DFT (r2SCAN) run on interstitial F at the coincidence interface of Al-terminated θ-CuAl2(001) with Ta-terminated WC-type TaN(0001), one solute atom per 1.08 nm², matched at 3:15 surface cells, rotated by 15°, TaN strained by 0.1% and -3.7% (remark: not checked against measurements; an idealized interface, with no sites tried inside the TaN; the host has moments that may be an artifact; the conductor would break within itself first; the fracture surfaces are metastable) finished: free-surface segregation energy (interstitial, bulk CuAl2 reference, solute on the TaN fracture face, negative = binding) = -1.93 eV